Formula & Space group & Case & Method & Remark & Result \\
\hline
orthorhombic Au3Cu & #47 & - & MS-PBEl & - & DOS within ~0.2 eV of EF 0.283 states/eV per atom; mean Fermi velocity ⟨vF⟩ 10.47 10⁵ m/s \\
rhombohedral RhTeS2(11-20) slab & #166 & film 8.8 angstroms in thickness & r2SCAN+D3(BJ)-ATM+SOC & - & DOS within ~0.2 eV of EF 0.274 states/eV per atom \\
Ir3Cu2 & R-3m & (10-11) surface, 9.2 Å film & r2SCAN+SOC & - & DOS within ~0.2 eV of EF 0.993 states/eV per atom \\
triclinic Pb2CdS2Se(010) slab & #1 & film 8.4 angstroms in thickness & HISS & - & valence band maximum below the vacuum level 5.6 eV \\
trigonal CoPdAu2In & #156 & Mg substitutional on In (MgIn), sublattice concentration 1/6 & DFT-r2SCAN & - & lattice parameter a 4.306 angstrom; c-axis lattice parameter 5.652 angstrom; mean dopant-site bond length (CN = 11) 2.942 angstrom; lattice volume change on a per-atom basis -0.415 % \\
orthorhombic La5IrGa2(010) slab & #55 & film 12.1 angstroms in thickness & r2SCAN+SOC & - & work function Φ 2.6 eV \\
tetragonal LaRhPF & #129 & neutral antisite P on the Rh sublattice (PRh), supercell size: 32 atoms, reference: pure elements & DFT-PBEsol & - & defect formation enthalpy ΔHf 2.3 eV \\
tetragonal Mg3HfZr12 & #123 & Ca substitutional on Mg (CaMg) (site 1 of 2), sublattice concentration 1/6 & SG4 & - & DOS within ~0.4 eV of EF 1.205 states/eV per atom \\
Ti6MoCo5 & Cmmm & (010) surface, 18.8 Å film & HISS & - & DOS within ~0.2 eV of EF 0.438 states/eV per atom \\
Zr5Zn & P4/mmm & (110) surface, 6.7 Å film & HSEsol & - & work function Φ 3.9 eV \\
orthorhombic Y2ScN3 & #36 & neutral H at an interstitial site (H_i), supercell size: 36 atoms, reference: pure elements & AM05 & doubtful: it includes the strain energy of another functional's geometry & defect formation enthalpy ΔHf 0.8 eV \\
orthorhombic ordered Sn0.25Ge0.125Si0.625 & #35 & neutral Ge-site vacancy (VGe), 32 atoms/cell & DFT-r2SCAN & doubtful: the moment doesn't fit the electron count, so bands are partly filled on this k-mesh & total spin moment per cell 1.395 Bohr magnetons; highest spin magnetic moment among all atomic sites 0.170 Bohr magnetons \\
orthorhombic tungsten digermanide(100) slab & #62 & film 6.4 angstroms in thickness & DFT-r2SCAN & - & work function Φ 4.9 eV \\
Hf4Ru3Ir & I4/mmm & (100) surface, 9.1 Å film & HISS & - & calculated band gap Eg 0.0 eV \\
orthorhombic In3Ga2AsSb4 & #44 & - & DFT-PBEsol & - & Hill shear modulus 24.50 GPa; Hill-averaged Young's modulus 62.84 GPa; Voigt-Reuss-Hill Poisson ratio ν_VRH 0.282; Vickers hardness (empirical model) 3.700 GPa; longitudinal wave speed cL in a polycrystal 3.788 km s⁻¹; polycrystalline transverse sound velocity 2.086 km s⁻¹ \\
trigonal ZnC & #164 & neutral C-site vacancy (VC), 36 atoms/cell & HISS & doubtful & DOS within ~0.4 eV of EF 0.165 states/eV per atom \\